Sn on Al's site in Al8SbAs7 [F-43m] (an ordered alloy, on the 16e site with 4 As neighbours at a mean 2.48 Å) was studied in r2SCAN meta-GGA (remark: this charge state isn't settled), where its distance from the Sn atom to its nearest neighbour, As (charge 0) equals 2.69 Å and its displacement of the Sn atom from the lattice site (charge 0) equals 0.14 Å.